DFT results

1. CHfNNb (space group P3m1, trigonal): GGA-PBEsol resistivity times mean free path, ρλ (mean over directions) 25.25 10⁻¹⁶ Ω m², resistivity times mean free path, ρλ (in the basal plane) 36.14 10⁻¹⁶ Ω m², resistivity times mean free path, ρλ (along c) 15.75 10⁻¹⁶ Ω m², Poisson's ratio (Hill average) 0.261, longitudinal speed of sound in a polycrystal 6.813 km/s, transverse speed of sound in a polycrystal 3.873 km/s
2. cubic magnesium stannide, +1.5% biaxial strain in the (001) plane: optB88-vdW density of states within about 0.2 eV of the Fermi level 0.084 states/eV per atom, energy relative to the unstrained cell 3.035 meV/atom, mean in-plane stress, positive in tension 1.193 GPa
3. Cd2HgSe3 (space group I-4m2): PET-OMAD-S (machine-learned potential) lowest optical phonon at the zone centre (negative if imaginary) 27.34 cm⁻¹
4. CaF₂ (calcium fluoride) (space group Fm3̄m, cubic), +1.5% uniaxial strain along [001]: PBE+D3 energy relative to the unstrained cell 1.312 meV/atom, uniaxial stress, positive in tension 2.019 GPa